Formula, Case, Method, Remark, Result
β-Si3N4(0001) at a coverage of 6.0 F nm⁻² plus 6.0 NH nm⁻², "reaction Si* + F* + SiI4(g) → SiI* + SiFI3(g) at a top Si atom (originally bonded to 3 N and 1 F), surface unit cell of 1.50 nm²", rev-vdW-DF2//r2SCAN+rVV10, not checked against measurements, reaction energy of the ligand's uptake 0.30 eV
gas-phase ion-pair formation e⁻ + AlH(OtBu) → AlH⁻ + OtBu⁺ (rearranged) + e⁻, -, CCSD(T)//ωB97X-D3(BJ), not checked against measurements, 0 K thermochemical limit for the reaction 9.26 eV